Simulation summary

LiScRhP [F-43m] by PBEsol => bulk modulus 137 GPa